Computed values

formula & symmetry & system & functional & remark & result \\
\hline
PtNi$_{2}$ & I4/mmm, #139 & (100) surface, 6.6 Å thin film & DFT-LDA & doubtful: the cell's symmetry or starting geometry may have kept it from a lower structure & mean nearest-neighbour distance 2.395 Å; z$_{max}$ − z$_{min}$ of the slab's atomic positions 5.169 Å; shortest interatomic distance d$_{min}$ 2.302 Å \\
MgCdZn$_{3}$S$_{5}$ & R3m, #160 & (11-20) surface, 5.8 Å thin film & DFT (PBEsol) & - & mean nearest-neighbour distance 2.303 Å; z$_{max}$ − z$_{min}$ of the slab's atomic positions 4.481 Å; shortest interatomic distance d$_{min}$ 2.235 Å \\
RbCd$_{4}$As$_{3}$ & R-3m, #166 & (11-20) surface, 6.7 Å thin film & DFT (PBEsol) & - & mean nearest-neighbour distance 2.760 Å; z$_{max}$ − z$_{min}$ of the slab's atomic positions 4.972 Å; shortest interatomic distance d$_{min}$ 2.574 Å \\
In$_{4}$Te$_{2}$SeS & - & isolated sheet & r2SCAN meta-GGA & - & mean nearest-neighbour distance 2.661 Å; vertical distance between the top and bottom atoms 5.757 Å; unit cell dimension a 4.155 Å; unit-cell edge length b 7.145 Å; Se–neighbour distance averaged over the 3 closest atoms 2.661 Å; Te–neighbour distance averaged over the 3 closest atoms 2.835 Å \\
L21 Ru$_{2}$FeSn & - & (110) surface, 8.7 Å thin film & DFT (PBEsol) & - & mean nearest-neighbour distance 2.565 Å; z$_{max}$ − z$_{min}$ of the slab's atomic positions 7.078 Å; shortest interatomic distance d$_{min}$ 2.525 Å \\
B1 HfC & - & (001) surface, 20.9 Å thin film & DFT (PBE) & - & mean nearest-neighbour distance 2.291 Å; z$_{max}$ − z$_{min}$ of the slab's atomic positions 18.62 Å; shortest interatomic distance d$_{min}$ 2.222 Å \\
YF$_{3}$ & P-3m1, #164 & (10-10) surface, 6.8 Å thin film & DFT (PBEsol) & - & mean nearest-neighbour distance 2.196 Å; z$_{max}$ − z$_{min}$ of the slab's atomic positions 5.476 Å; shortest interatomic distance d$_{min}$ 2.176 Å \\
TaC & - & film with its surfaces parallel to the (110) planes, thickness ~10 Å, Zr replacing the outermost Ta atoms & DFT (PBE) & - & mean nearest-neighbour distance 2.199 Å; vertical distance between the top and bottom atoms 7.902 Å; nearest-neighbour separation between a substitutional atom and the host film 2.212 Å \\
NiCoPd & P3m1, #156 & (11-20) surface, 6.6 Å thin film & DFT (PBE) & - & mean nearest-neighbour distance 2.430 Å; z$_{max}$ − z$_{min}$ of the slab's atomic positions 5.535 Å; shortest interatomic distance d$_{min}$ 2.347 Å \\
ZnSb2O6 & P42/mnm & (001) surface, 9.3 Å film & DFT (PBEsol) & - & mean nearest-neighbour distance 1.948 Å; z$_{max}$ − z$_{min}$ of the slab's atomic positions 8.415 Å; shortest interatomic distance d$_{min}$ 1.884 Å \\
Ta$_{4}$RuNi & I422, #97 & (100) surface, 12.5 Å thin film & DFT (PBE) & - & mean nearest-neighbour distance 2.586 Å; z$_{max}$ − z$_{min}$ of the slab's atomic positions 10.59 Å; shortest interatomic distance d$_{min}$ 2.511 Å \\
In$_{3}$PAs$_{2}$ & P3m1, #156 & (11-20) surface, 4.3 Å thin film & DFT (PBEsol) & - & mean nearest-neighbour distance 2.539 Å; z$_{max}$ − z$_{min}$ of the slab's atomic positions 2.784 Å; shortest interatomic distance d$_{min}$ 2.484 Å \\
ScHfRu$_{2}$ & P4/mmm, #123 & (110) surface, 6.8 Å thin film & DFT (PBE) & - & mean nearest-neighbour distance 2.739 Å; z$_{max}$ − z$_{min}$ of the slab's atomic positions 4.630 Å; shortest interatomic distance d$_{min}$ 2.700 Å \\
L10 CoNi & - & (110) surface, 8.6 Å thin film & DFT (PBEsol) & - & mean nearest-neighbour distance 2.395 Å; z$_{max}$ − z$_{min}$ of the slab's atomic positions 6.804 Å; shortest interatomic distance d$_{min}$ 2.376 Å \\
hcp Pt & P6$_{3}$/mmc, #194 & (11-20) surface, 6.9 Å thin film & DFT (PBE) & - & mean nearest-neighbour distance 2.607 Å; z$_{max}$ − z$_{min}$ of the slab's atomic positions 5.194 Å; shortest interatomic distance d$_{min}$ 2.597 Å \\
VAlO$_{3}$ & R-3, #148 & (0001) surface, 13.6 Å thin film & DFT (PBEsol) & - & mean nearest-neighbour distance 1.872 Å; z$_{max}$ − z$_{min}$ of the slab's atomic positions 12.26 Å; shortest interatomic distance d$_{min}$ 1.804 Å \\